Relaxed structures from a DFT study of these cases:
- an O vacancy with added Cl near the interface of amorphous SiO2 on β-Ga2O3(-201)
- an O vacancy near the interface of amorphous SiO2 on β-Ga2O3(-201)

They can include metastable forms and reference structures, such as a clean host or a free molecule. Learned potentials proposed many of the starting structures, and made any amorphous part.

A periodic cell (ClGa60O155Si33, charge +1), relaxed in HSE06:
249
Lattice="10.5862 0 0 0.3246 10.5813 0 0 0 27.0751" pbc="T T T"
Ga 7.995 0.593 0.359
Ga 4.095 6.834 0.385
Ga 10.268 2.896 0.635
Ga 1.765 4.76 0.694
O 9.775 1.119 0.825
O 3.509 5.159 0.884
O 5.826 7.177 0.938
O 8.048 9.399 0.878
O 8.984 6.54 1.018
O 1.418 3.037 1.14
O 2.046 0.343 1.226
O 10.76 8.901 1.245
Ga 6.383 8.845 1.322
O 6.933 1.636 1.385
O 3.018 8.011 1.398
O 4.105 2.375 1.478
O 9.065 3.865 1.55
O 6.293 4.475 1.461
O 5.128 10.105 1.507
O 0.829 5.988 1.666
Ga 4.561 4.076 2.217
Ga 0.15 0.089 2.263
Ga 5.313 1.207 2.309
Ga 7.44 3.225 2.267
Ga 6.584 6.099 2.335
Ga 9.037 8.471 2.255
Ga 2.47 2.095 2.414
Ga 1.456 7.554 2.427
Ga 3.519 9.613 2.412
Ga 9.688 5.464 2.504
O 7.216 8.013 2.97
O 9.523 10.062 3.239
O 0.778 1.525 3.31
O 1.698 9.315 3.321
O 3.477 0.732 3.449
O 5.784 2.862 3.433
O 2.981 3.669 3.407
O 7.967 5.337 3.438
O 5.079 5.674 3.383
O 10.049 7.295 3.39
O 6.361 0.101 3.614
O 8.524 2.28 3.63
O 10.706 4.382 3.709
O 4.542 8.539 3.661
O 2.312 6.532 3.773
Ga 8.028 0.606 4.14
Ga 10.216 2.686 4.176
Ga 1.832 4.816 4.199
Ga 4.038 6.875 4.23
Ga 6.2 9.046 4.237
Ga 5.608 3.053 5.235
Ga 1.541 9.412 5.203
Ga 3.42 0.909 5.288
Ga 7.788 5.206 5.274
Ga 9.936 7.306 5.253
O 7.288 3.539 5.844
O 1.023 7.762 5.832
O 3.212 9.818 5.838
O 5.097 1.388 5.854
O 9.471 5.642 5.88
O 0.055 0.016 6
O 7.899 0.694 6.02
O 10.087 2.793 6.049
O 4.457 4.23 6.049
O 6.598 6.399 5.999
O 8.731 8.489 5.968
O 2.254 2.109 6.054
O 1.669 4.897 6.064
O 3.856 7.017 6.073
O 6.027 9.15 6.058
Ga 8.308 2.44 7.044
Ga 2.896 3.64 7.036
Ga 5.073 5.776 7.04
Ga 2.079 6.654 7.02
Ga 9.391 10.017 6.997
Ga 6.102 0.332 7.09
Ga 0.692 1.54 7.051
Ga 10.507 4.53 7.086
Ga 7.209 7.905 7.068
Ga 4.237 8.778 7.089
O 3.275 5.391 8.019
O 9.495 1.198 8.067
O 6.778 1.852 8.118
O 1.09 3.291 8.114
O 8.946 3.937 8.143
O 0.563 6.064 8.132
O 5.452 7.541 8.057
O 2.689 8.156 8.099
O 7.626 9.651 8.05
O 4.852 10.339 8.08
O 10.406 8.928 8.222
O 1.689 0.465 8.304
O 3.905 2.605 8.324
O 6.1 4.723 8.298
O 8.256 6.798 8.271
Ga 9.939 7.259 8.804
Ga 1.511 9.363 8.81
Ga 3.373 0.932 8.917
Ga 5.597 3.043 8.869
Ga 7.782 5.137 8.892
Ga 3.114 5.464 9.816
Ga 9.369 1.278 9.904
Ga 5.266 7.68 9.91
Ga 7.476 9.737 9.913
Ga 0.929 3.397 9.975
O 4.77 5.975 10.381
O 6.999 8.03 10.376
O 9.182 10.192 10.39
O 2.599 3.867 10.542
O 0.421 1.748 10.557
O 1.312 9.291 10.647
O 3.158 1.141 10.729
O 5.622 3.187 10.725
O 9.818 7.279 10.675
O 4.187 8.919 10.657
O 6.012 0.269 10.78
O 10.316 4.554 10.846
O 7.663 5.179 10.786
O 2.134 6.571 10.965
O 8.338 2.222 11.246
Ga 5.736 4.932 11.635
Ga 10.23 9.138 11.623
Ga 0.379 6.168 11.669
Ga 7.911 7.016 11.683
Ga 2.686 8.445 11.725
Ga 1.501 0.751 11.899
Ga 6.443 1.741 11.858
Ga 3.594 2.735 11.892
Ga 8.836 4.081 11.943
Ga 4.692 10.404 11.936
O 8.632 8.618 12.449
O 10.409 0.145 12.613
O 4.158 4.415 12.636
O 6.272 6.487 12.558
O 4.796 1.535 12.701
Ga 2.945 5.735 12.716
O 2.944 10.054 12.653
O 0.721 7.862 12.839
Ga 9.137 1.369 12.931
O 1.987 2.324 12.875
O 1.252 5.155 12.986
O 3.599 7.363 12.992
O 8.908 5.918 13.058
O 5.697 9.323 13.191
O 9.766 3.05 13.317
Cl 6.898 3.649 13.341
O 7.518 0.683 13.382
Ga 7.47 9.46 13.556
Ga 5.321 7.587 13.731
Ga 0.916 3.506 13.762
Si 8.504 6.598 14.548
O 7.397 7.787 14.549
Si 0.682 7.874 14.486
O 0.986 9.389 14.969
O 1.751 6.815 15.061
O 9.852 7.329 15.062
O 4.828 7.265 15.432
O 1.044 4.127 15.455
O 8.047 5.376 15.599
O 9.397 0.469 15.707
O 7.793 2.645 15.918
Si 1.648 5.505 16.018
Si 0.647 10.479 16.099
O 1.307 1.19 16.268
Si 7.324 4.135 16.314
O 3.215 5.271 16.344
O 5.727 4.228 16.357
Si 8.231 1.212 16.557
O 3.462 2.786 16.709
Si 4.852 8.033 16.794
O 6.955 0.306 16.943
O 3.92 9.383 16.898
Si 4.206 4.188 16.968
O 6.39 8.466 17.174
O 0.728 5.953 17.266
Si 2.205 2.006 17.373
O 0.648 9.658 17.469
O 8.963 1.641 17.933
O 7.893 4.149 18.026
Si 6.776 9.759 18.039
O 4.264 7.17 18.059
O 2.952 0.99 18.354
O 1.306 2.948 18.352
Si 3.825 10.073 18.371
O 4.406 4.566 18.543
Si 10.773 6.288 18.724
O 9.134 6.304 18.768
Si 8.427 2.747 18.938
O 6.444 6.223 18.903
O 5.398 10.133 18.858
Si 1.039 9.239 18.973
O 8.023 9.491 19.046
Si 4.821 6.055 19.056
Si 7.823 5.504 19.154
O 0.669 7.705 19.246
O 2.634 9.351 19.231
O 7.044 2.304 19.617
Si 0.688 3.546 19.725
O 0.738 5.154 19.715
O 9.692 3.147 19.809
O 10.583 10.13 19.858
Si 9.034 9.821 20.276
O 7.798 4.818 20.585
O 4.317 6.269 20.556
O 8.118 0.517 21.056
Si 6.917 1.577 21.09
O 1.383 3.095 21.084
O 5.473 0.903 21.279
O 9.117 8.593 21.32
O 3.308 10.322 21.745
Si 7.23 4.349 22.054
Si 4.361 5.691 22.075
Si 4.129 0.844 22.188
O 3.534 2.327 22.209
O 7.27 2.736 22.153
O 5.688 4.769 22.187
Si 2.33 3.371 22.367
O 3.012 4.836 22.363
O 0.894 8.825 22.564
Si 9.836 8.693 22.778
Si 2.173 9.812 22.848
O 8.233 5.008 23.107
O 4.502 6.915 23.096
O 1.2 0.618 23.326
O 9.268 10.047 23.474
O 9.323 7.385 23.576
O 4.598 0.509 23.692
O 1.453 3.131 23.729
O 3.087 9.226 24.036
Si 8.278 6.262 24.136
O 6.757 6.702 24.333
Si 0.899 1.759 24.403
Si 5.243 7.217 24.523
O 9.902 1.637 24.713
Si 4.409 9.937 24.684
O 5.518 8.799 24.805
Si 8.992 0.27 24.876
O 7.673 0.734 25.643
O 8.774 5.767 25.566
O 4.299 6.662 25.677
O 1.609 1.472 25.841
O 9.936 9.717 25.876
O 4.05 10.579 26.121
O 0.243 7.246 26.282
O 1.802 9.405 26.322
Si 2.226 0.211 26.672
O 0.152 4.632 26.697
Si 9.82 6.04 26.748
Si 0.373 8.795 26.674

A periodic cell (Ga60O156Si33), relaxed in r2SCAN:
249
Lattice="10.5862 0 0 0.3246 10.5813 0 0 0 27.0751" pbc="T T T"
Ga 8 0.591 0.385
Ga 4.097 6.846 0.398
Ga 10.28 2.882 0.643
Ga 1.776 4.758 0.704
O 9.794 1.099 0.824
O 3.526 5.157 0.875
O 5.84 7.178 0.928
O 8.056 9.388 0.882
O 8.98 6.523 1.015
O 1.437 3.026 1.131
O 2.059 0.337 1.233
O 10.763 8.891 1.249
O 6.939 1.639 1.401
O 3.02 8.016 1.409
Ga 6.386 8.846 1.353
O 4.117 2.37 1.478
O 9.074 3.858 1.547
O 6.306 4.469 1.454
O 5.13 10.109 1.509
O 0.838 5.989 1.666
Ga 4.574 4.074 2.227
Ga 0.166 0.079 2.281
Ga 5.32 1.204 2.34
Ga 7.453 3.229 2.297
Ga 6.602 6.094 2.331
Ga 9.046 8.466 2.267
Ga 2.482 2.091 2.423
Ga 3.533 9.608 2.439
Ga 9.701 5.456 2.515
Ga 1.462 7.548 2.453
O 7.231 7.994 2.98
O 9.534 10.055 3.249
O 0.796 1.522 3.315
O 1.71 9.315 3.334
O 5.793 2.86 3.446
O 2.994 3.668 3.409
O 7.976 5.309 3.438
O 5.093 5.67 3.381
O 10.064 7.287 3.397
O 3.497 0.731 3.463
O 6.381 0.078 3.616
O 8.545 2.267 3.631
O 0.142 4.37 3.704
O 4.57 8.526 3.664
O 2.335 6.521 3.775
Ga 8.043 0.599 4.167
Ga 10.233 2.679 4.201
Ga 1.849 4.809 4.226
Ga 4.06 6.864 4.256
Ga 6.225 9.027 4.273
Ga 1.547 9.42 5.231
Ga 3.422 0.916 5.313
Ga 5.606 3.064 5.256
Ga 7.79 5.218 5.288
Ga 9.937 7.322 5.275
O 7.297 3.542 5.84
O 1.039 7.757 5.833
O 3.229 9.814 5.846
O 5.109 1.387 5.856
O 9.484 5.645 5.873
O 0.051 0.035 5.986
O 7.898 0.708 6.036
O 2.242 2.128 6.038
O 4.443 4.25 6.035
O 6.594 6.424 5.984
O 8.721 8.517 5.955
O 10.09 2.805 6.062
O 1.674 4.906 6.083
O 3.86 7.024 6.091
O 6.026 9.158 6.086
Ga 9.392 10.033 7.024
Ga 6.109 0.346 7.121
Ga 0.695 1.552 7.072
Ga 8.307 2.455 7.071
Ga 2.891 3.648 7.061
Ga 10.507 4.54 7.111
Ga 5.076 5.782 7.06
Ga 2.085 6.658 7.055
Ga 7.21 7.923 7.1
Ga 4.248 8.782 7.128
O 9.511 1.198 8.07
O 6.777 1.87 8.132
O 1.093 3.298 8.137
O 8.946 3.954 8.142
O 3.292 5.394 8.05
O 0.563 6.072 8.145
O 5.462 7.528 8.086
O 2.7 8.158 8.117
O 7.633 9.671 8.081
O 4.866 10.345 8.104
O 8.273 6.811 8.247
O 10.436 8.922 8.193
O 1.714 0.458 8.285
O 3.904 2.595 8.299
O 6.109 4.715 8.276
Ga 9.944 7.275 8.826
Ga 1.523 9.369 8.831
Ga 3.382 0.937 8.944
Ga 5.582 3.052 8.901
Ga 7.779 5.158 8.901
Ga 9.418 1.246 9.923
Ga 3.185 5.451 9.867
Ga 0.921 3.407 10.023
Ga 5.295 7.637 9.964
Ga 7.473 9.796 9.975
O 7.021 8.063 10.388
O 9.239 10.134 10.351
O 0.5 1.703 10.526
O 4.831 5.936 10.475
O 2.607 3.865 10.57
O 5.479 3.173 10.723
O 7.686 5.255 10.747
O 9.844 7.283 10.686
O 4.23 8.925 10.658
O 1.346 9.294 10.66
O 3.209 1.131 10.752
O 6.081 0.347 10.901
O 10.289 4.515 10.912
O 2.154 6.565 10.977
O 8.419 2.158 11.222
Ga 10.254 9.127 11.638
Ga 0.379 6.131 11.686
Ga 7.929 7.018 11.67
Ga 2.734 8.45 11.726
Ga 5.848 4.829 11.816
Ga 1.532 0.748 11.916
Ga 3.64 2.756 11.896
Ga 6.472 1.921 12.026
Ga 8.708 4.054 12.021
Ga 4.749 10.454 11.96
O 8.642 8.634 12.463
O 10.431 0.14 12.626
O 6.325 6.477 12.624
O 4.192 4.402 12.744
Ga 2.986 5.732 12.728
O 2.982 10.057 12.671
O 4.801 1.572 12.792
O 7.019 3.633 12.775
O 0.723 7.853 12.841
Ga 9.152 1.373 12.924
O 1.995 2.331 12.874
O 1.282 5.161 13.015
O 3.621 7.373 13.009
O 8.928 5.93 13.054
O 5.71 9.342 13.223
O 9.738 3.051 13.385
O 7.542 0.728 13.489
Ga 7.488 9.499 13.567
Ga 0.901 3.503 13.75
Ga 5.351 7.595 13.739
Si 8.496 6.616 14.526
Si 0.682 7.865 14.482
O 7.411 7.828 14.586
O 1 9.38 14.96
O 1.76 6.824 15.075
O 9.857 7.314 15.077
O 4.824 7.242 15.433
O 1.019 4.116 15.464
O 8.005 5.366 15.535
O 9.368 0.424 15.669
O 7.752 2.631 15.806
Si 1.636 5.497 16.003
Si 0.623 10.468 16.075
O 1.261 1.197 16.25
Si 7.287 4.115 16.214
O 5.693 4.202 16.297
O 3.203 5.258 16.327
Si 8.186 1.201 16.46
O 3.438 2.759 16.694
Si 4.82 8.027 16.784
O 6.908 0.307 16.893
Si 4.187 4.163 16.931
O 3.889 9.385 16.885
O 6.353 8.461 17.194
O 0.736 5.95 17.273
Si 2.159 2.011 17.351
O 0.629 9.654 17.457
O 8.919 1.641 17.844
O 7.856 4.133 17.966
O 4.209 7.165 18.045
Si 6.745 9.779 18.015
O 1.275 2.973 18.332
O 2.875 0.984 18.355
Si 3.791 10.08 18.356
O 4.391 4.542 18.514
O 9.092 6.31 18.704
Si 10.734 6.292 18.707
O 5.368 10.171 18.839
Si 8.386 2.73 18.867
O 6.407 6.218 18.855
Si 4.785 6.04 19.021
Si 1.019 9.236 18.96
O 8.001 9.525 19.024
Si 7.787 5.493 19.086
O 2.617 9.328 19.226
O 0.619 7.709 19.251
O 7.009 2.283 19.57
Si 0.632 3.545 19.706
O 0.657 5.155 19.727
O 9.642 3.113 19.767
O 10.574 10.144 19.849
Si 9.02 9.837 20.255
O 7.773 4.83 20.535
O 4.289 6.26 20.529
O 8.116 0.534 21.045
Si 6.903 1.582 21.058
O 1.321 3.093 21.074
O 5.467 0.891 21.277
O 9.09 8.608 21.307
O 3.291 10.315 21.727
Si 7.217 4.364 22.008
Si 4.336 5.687 22.048
O 3.51 2.332 22.142
O 7.259 2.75 22.113
Si 4.107 0.848 22.164
O 5.669 4.769 22.16
Si 2.299 3.367 22.338
O 2.983 4.834 22.335
O 0.871 8.824 22.552
Si 9.807 8.709 22.768
Si 2.153 9.809 22.836
O 8.22 5.027 23.065
O 4.477 6.904 23.082
O 1.18 0.618 23.312
O 9.254 10.07 23.47
O 9.287 7.405 23.575
O 4.543 0.548 23.689
O 1.456 3.123 23.723
O 3.069 9.225 24.026
Si 8.26 6.259 24.126
O 6.73 6.669 24.343
Si 0.905 1.752 24.408
Si 5.225 7.224 24.506
O 9.908 1.637 24.738
O 5.529 8.813 24.722
Si 4.398 9.939 24.666
Si 8.989 0.269 24.889
O 8.779 5.748 25.546
O 7.672 0.73 25.664
O 4.271 6.716 25.677
O 1.639 1.455 25.832
O 9.938 9.697 25.863
O 4.064 10.54 26.127
O 0.24 7.233 26.276
O 1.805 9.393 26.325
Si 2.24 0.194 26.681
O 0.16 4.622 26.694
Si 9.816 6.024 26.741
Si 0.374 8.782 26.677
